{"formula": "Sn3W2O9(001) surface", "sg": "P2_1/c", "xc": "r2SCAN", "surface energy [J m⁻²]": 0.28}